DFT results

an O vacancy holding two H in amorphous In-Ga oxide (In:Ga = 1:1) (mean over sites) was studied in DD-PBE0 + transition-state theory with r2SCAN prefactors (remark: a learned potential made the glass; not checked against measurements), where its log10 k, k in s⁻¹, for the lowest-barrier conversion of two H on metals into one H on metal and one hydroxyl, charge state 0, 100 °C equals -3.6 and its log10 k, k in s⁻¹, for the lowest-barrier conversion of two H on metals into one H on metal and one hydroxyl, charge state 0, 250 °C equals 1.2.
H at an interstitial site in amorphous In-Sn oxide (In:Sn = 9:1 at. ratio) (mean over sites) was studied in HISS + transition-state theory with r2SCAN prefactors (remark: a learned potential made the glass; not checked against measurements), where its log10(rate/s⁻¹) at T = 100 °C, Grotthuss-type proton hop from O to O with the lowest barrier, charge +1 equals 5.4, its log10(rate/s⁻¹) at T = 250 °C, Grotthuss-type proton hop from O to O with the lowest barrier, charge +1 equals 7.5 and its log10(rate/s⁻¹) at T = 400 °C, Grotthuss-type proton hop from O to O with the lowest barrier, charge +1 equals 8.8.
Within DD-PBE0 + transition-state theory with r2SCAN prefactors, an O vacancy holding one H in amorphous In-Ga-Sn-Zn oxide (In:Ga:Sn:Zn = 2:1:1:2) (mean over sites) (remark: a learned potential made the glass; not checked against measurements; in r2SCAN it would probably ionise first at some sites) is found to have a log10(rate/s⁻¹) at T = 100 °C, hydroxyl formation from H bound to metal, lowest-barrier hop, defect charge +1 of -3.6, a log10(rate/s⁻¹) at T = 250 °C, hydroxyl formation from H bound to metal, lowest-barrier hop, defect charge +1 of 1.1 and a log10(rate/s⁻¹) at T = 400 °C, hydroxyl formation from H bound to metal, lowest-barrier hop, defect charge +1 of 3.8.
Within HISS + transition-state theory with r2SCAN prefactors, H at an interstitial site in amorphous In-Sc oxide (In:Sc = 5:1 at. ratio) (mean over sites) (remark: a learned potential made the glass; not checked against measurements; in r2SCAN it would probably ionise first at some sites) is found to have an order of magnitude (log10) of the per-second rate of the lowest-barrier H hop among the metals at 100 °C, charge state -1 of 2.1, an order of magnitude (log10) of the per-second rate of the lowest-barrier H hop among the metals at 250 °C, charge state -1 of 5.3 and an order of magnitude (log10) of the per-second rate of the lowest-barrier H hop among the metals at 400 °C, charge state -1 of 7.0.
Within r2SCAN + transition-state theory, hydrogen interstitial defect in amorphous In-Ga-Zn oxide of metal composition In:Ga:Zn = 5:1:3 (mean over sites) (remark: a learned potential made the glass; not checked against measurements; leaves out hops that are too fast for the theory, which lowers the mean) is found to have a log10(rate/s⁻¹) at T = 400 °C, Grotthuss-type proton hop from O to O with the lowest barrier, charge +1 of 8.1.
substitutional hydrogen on an oxygen site, H_O, in amorphous gallium tin zinc oxide (Ga:Sn:Zn = 1:2:4) (mean over sites) was studied in HSE06 (relaxed in HSE06) + transition-state theory with r2SCAN prefactors (remark: a learned potential made the glass; not checked against measurements), where its order of magnitude (log10) of the per-second rate of the lowest-barrier H hop among the metals at 100 °C, charge state +1 equals -7.4, its order of magnitude (log10) of the per-second rate of the lowest-barrier H hop among the metals at 250 °C, charge state +1 equals -1.5 and its order of magnitude (log10) of the per-second rate of the lowest-barrier H hop among the metals at 400 °C, charge state +1 equals 1.8.
an interstitially incorporated N2 molecule in amorphous indium-zinc oxide (In:Zn molar ratio of 1:3) (mean over sites beside voids) was studied in DD-PBE0 + transition-state theory with r2SCAN prefactors (remark: a learned potential made the glass; not checked against measurements; a lower hop is often missed; one hop doesn't show how mobile it is), where its log10 of the lowest-barrier hop rate per second for N2 migration, charge 0, at 100 °C equals -6.8, its log10 of the lowest-barrier hop rate per second for N2 migration, charge 0, at 250 °C equals -1.1 and its log10 of the lowest-barrier hop rate per second for N2 migration, charge 0, at 400 °C equals 2.0.
Within r2SCAN + transition-state theory, a two-H O-vacancy complex in a-InGaZnO4 cooled at 3×10¹² K s⁻¹ (mean over sites) (remark: a learned potential made the glass; not checked against measurements; in r2SCAN it would probably ionise first at some sites) is found to have an order of magnitude (log10) of the per-second rate of the lowest-barrier H hop among the metals at 100 °C, charge state 0 of 4.6.
oxygen interstitial defect in amorphous In-Ga-Zn oxide of metal composition In:Ga:Zn = 3:1:2 (mean over sites) was studied in DD-PBE0 + transition-state theory with r2SCAN prefactors (remark: a learned potential made the glass; not checked against measurements; it may sooner change its charge at most sites; a lower hop is often missed), where its log10 of the lowest-barrier hop rate per second, charge 0, O-O bond passing to another pair of O, at 100 °C equals -5.9, its log10 of the lowest-barrier hop rate per second, charge 0, O-O bond passing to another pair of O, at 250 °C equals -0.5 and its log10 of the lowest-barrier hop rate per second, charge 0, O-O bond passing to another pair of O, at 400 °C equals 2.6.
the V_O+H complex in a-InMgO with In:Mg = 5:1 (mean over sites) was studied in HISS + transition-state theory with r2SCAN prefactors (remark: a learned potential made the glass; not checked against measurements), where its log10(rate/s⁻¹) at T = 100 °C, hydroxyl formation from H bound to metal, lowest-barrier hop, defect charge +1 equals -3.7, its log10(rate/s⁻¹) at T = 250 °C, hydroxyl formation from H bound to metal, lowest-barrier hop, defect charge +1 equals 1.0 and its log10(rate/s⁻¹) at T = 400 °C, hydroxyl formation from H bound to metal, lowest-barrier hop, defect charge +1 equals 3.8.
Within HSE06 (relaxed in HSE06) + transition-state theory with r2SCAN prefactors, fluorine interstitial defect in amorphous In-Ga-Zn oxide of metal composition In:Ga:Zn = 5:1:6 (mean over sites) (remark: a learned potential made the glass; not checked against measurements; a lower hop is often missed; one hop doesn't show how mobile it is) is found to have a log10 of the lowest-barrier F jump rate, s⁻¹, charge state -1, T = 100 °C of 0.6, a log10 of the lowest-barrier F jump rate, s⁻¹, charge state -1, T = 250 °C of 4.2 and a log10 of the lowest-barrier F jump rate, s⁻¹, charge state -1, T = 400 °C of 6.1.
Within r2SCAN + transition-state theory, H at an interstitial site in amorphous In-Al oxide (In:Al = 2:1 at. ratio) (mean over sites) (remark: a learned potential made the glass; not checked against measurements; in r2SCAN it would probably ionise first at some sites) is found to have an order of magnitude (log10) of the per-second rate of the lowest-barrier H hop among the metals at 100 °C, charge state -1 of 2.5, an order of magnitude (log10) of the per-second rate of the lowest-barrier H hop among the metals at 250 °C, charge state -1 of 5.5 and an order of magnitude (log10) of the per-second rate of the lowest-barrier H hop among the metals at 400 °C, charge state -1 of 7.2.
interstitial F in amorphous In-Ga-Zn oxide (In:Ga:Zn = 1:2:1) (mean over sites) was studied in HISS + transition-state theory with r2SCAN prefactors (remark: a learned potential made the glass; not checked against measurements; a lower hop is often missed; one hop doesn't show how mobile it is), where its log10 of the lowest-barrier F jump rate, s⁻¹, charge state -1, T = 100 °C equals -0.5, its log10 of the lowest-barrier F jump rate, s⁻¹, charge state -1, T = 250 °C equals 3.3 and its log10 of the lowest-barrier F jump rate, s⁻¹, charge state -1, T = 400 °C equals 5.4.
Within r2SCAN + transition-state theory, an O vacancy in amorphous Ga-Zn oxide (Ga:Zn = 5:1) (mean over sites) (remark: a learned potential made the glass; not checked against measurements; leaves out hops that are too fast for the theory, which lowers the mean) is found to have a log10(rate/s⁻¹) at T = 100 °C, vacancy migration by the lowest-barrier single hop, charge +2 of 3.7.
Within HSE06 (relaxed in HSE06) + transition-state theory with r2SCAN prefactors, H at an interstitial site in amorphous In-Zn oxide (In:Zn = 1:1 at. ratio) (mean over sites) (remark: a learned potential made the glass; not checked against measurements; leaves out hops that are too fast for the theory, which lowers the mean) is found to have a log10(rate/s⁻¹) at T = 400 °C, Grotthuss-type proton hop from O to O with the lowest barrier, charge +1 of 8.1.
Cl occupying the oxygen site in amorphous 2:3:1 In-Ga-Zn oxide (mean over sites) was studied in r2SCAN + transition-state theory (remark: a learned potential made the glass; not checked against measurements; a lower hop is often missed; one hop doesn't show how mobile it is), where its log10 of the lowest-barrier Cl jump rate, s⁻¹, charge state +1, T = 100 °C equals -3.0, its log10 of the lowest-barrier Cl jump rate, s⁻¹, charge state +1, T = 250 °C equals 1.7 and its log10 of the lowest-barrier Cl jump rate, s⁻¹, charge state +1, T = 400 °C equals 4.3.
Within DD-PBE0 + transition-state theory with r2SCAN prefactors, oxygen interstitial defect in amorphous In-Ga-Zn oxide of metal composition In:Ga:Zn = 2:1:2 (mean over sites) (remark: a learned potential made the glass; not checked against measurements; it may sooner change its charge at some sites; a lower hop is often missed) is found to have a log10 k_hop for the excess oxide ion by its lowest-barrier hop, k in s⁻¹, q = -2, 100 °C of 4.7, a log10 k_hop for the excess oxide ion by its lowest-barrier hop, k in s⁻¹, q = -2, 250 °C of 7.0 and a log10 k_hop for the excess oxide ion by its lowest-barrier hop, k in s⁻¹, q = -2, 400 °C of 8.2.
substitutional hydrogen on an oxygen site (H_O) in amorphous SnO2 (mean over sites) was studied in HSE06 + transition-state theory with r2SCAN prefactors (remark: a learned potential made the glass; not checked against measurements; in r2SCAN it would probably ionise first at some sites), where its order of magnitude (log10) of the per-second rate of the lowest-barrier H hop among the metals at 100 °C, charge state +1 equals -7.7, its order of magnitude (log10) of the per-second rate of the lowest-barrier H hop among the metals at 250 °C, charge state +1 equals -1.7 and its order of magnitude (log10) of the per-second rate of the lowest-barrier H hop among the metals at 400 °C, charge state +1 equals 1.7.
Within DD-PBE0 + transition-state theory with r2SCAN prefactors, a V_O+2H complex in a-InGaZnO (In:Ga:Zn = 1:3:2) (mean over sites) (remark: a learned potential made the glass; not checked against measurements; leaves out hops that are too fast for the theory, which lowers the mean) is found to have an order of magnitude (log10) of the per-second rate of the lowest-barrier H hop among the metals at 250 °C, charge state 0 of 6.2 and an order of magnitude (log10) of the per-second rate of the lowest-barrier H hop among the metals at 400 °C, charge state 0 of 7.8.
Cl_i in amorphous In2O3 (mean over sites) was studied in r2SCAN + transition-state theory (remark: a learned potential made the glass; not checked against measurements; a lower hop is often missed; one hop doesn't show how mobile it is), where its log10 of the lowest-barrier Cl jump rate, s⁻¹, charge state -1, T = 100 °C equals -10.2, its log10 of the lowest-barrier Cl jump rate, s⁻¹, charge state -1, T = 250 °C equals -3.5 and its log10 of the lowest-barrier Cl jump rate, s⁻¹, charge state -1, T = 400 °C equals 0.1.
hydrogen interstitial defect in amorphous In-Hf-Zn oxide of metal composition In:Hf:Zn = 3:1:2 (mean over sites) was studied in HISS + transition-state theory with r2SCAN prefactors (remark: a learned potential made the glass; not checked against measurements; in r2SCAN it would probably ionise first at some sites), where its order of magnitude (log10) of the per-second rate of the lowest-barrier H hop among the metals at 100 °C, charge state -1 equals -0.3, its order of magnitude (log10) of the per-second rate of the lowest-barrier H hop among the metals at 250 °C, charge state -1 equals 3.5 and its order of magnitude (log10) of the per-second rate of the lowest-barrier H hop among the metals at 400 °C, charge state -1 equals 5.6.
Within HISS + transition-state theory with r2SCAN prefactors, O-site F in amorphous In-Zn mixed oxide ([In]:[Zn] = 2:1) (mean over sites) (remark: a learned potential made the glass; not checked against measurements; a lower hop is often missed; one hop doesn't show how mobile it is) is found to have a log10 of the lowest-barrier F jump rate, s⁻¹, charge state +1, T = 100 °C of -4.6, a log10 of the lowest-barrier F jump rate, s⁻¹, charge state +1, T = 250 °C of 0.6 and a log10 of the lowest-barrier F jump rate, s⁻¹, charge state +1, T = 400 °C of 3.5.
an O vacancy holding one H in amorphous In-Nb oxide (In:Nb = 5:1) (mean over sites) was studied in HISS + transition-state theory with r2SCAN prefactors (remark: a learned potential made the glass; not checked against measurements), where its order of magnitude (log10) of the per-second rate of the lowest-barrier H hop among the metals at 100 °C, charge state +1 equals -8.2, its order of magnitude (log10) of the per-second rate of the lowest-barrier H hop among the metals at 250 °C, charge state +1 equals -2.2 and its order of magnitude (log10) of the per-second rate of the lowest-barrier H hop among the metals at 400 °C, charge state +1 equals 1.2.
Within HSE06 + transition-state theory with r2SCAN prefactors, fluorine interstitial defect in amorphous In-Ga-Zn oxide of metal composition In:Ga:Zn = 3:2:1 (mean over sites) (remark: a learned potential made the glass; not checked against measurements; a lower hop is often missed; one hop doesn't show how mobile it is) is found to have a log10 of the lowest-barrier F jump rate, s⁻¹, charge state -1, T = 100 °C of -0.2, a log10 of the lowest-barrier F jump rate, s⁻¹, charge state -1, T = 250 °C of 3.6 and a log10 of the lowest-barrier F jump rate, s⁻¹, charge state -1, T = 400 °C of 5.7.